1. 2H-barium cobaltate [P6₃/mmc, no. 194], (0001) plane strained biaxially by +2%: GGA-PBEsol computed band gap 0.00 eV
2. gray antimony (Sb), (112̄0) plane strained biaxially by +1.5%: r2SCAN+D4 computed band gap 0.00 eV [experiment: unstrained Sb (amorphous): band gap 0.1 eV]
3. CuAlTi₂O₆ [R3, no. 146]: GGA-PBEsol computed band gap 1.05 eV
4. WTeO₆ [R3̄, no. 148]: GW (G0W0@PBE) computed band gap 2.89 eV
5. WMo₃S₆Se₂ [P6̄m2, no. 187], +1.5% [112̄0] uniaxial strain: optB88-vdW computed band gap 0.66 eV
6. Al₃P₂As [Imm2, no. 44]: PBE0 computed band gap 2.85 eV
7. In₃GaO₆ [R3, no. 146], +3% (0001) biaxial strain, out-of-plane dimension fixed: revTPSS computed band gap 0.71 eV
8. LiZnPO4 [I-4], -2% uniaxial strain along [001]: HSE06@PBE computed band gap 6.21 eV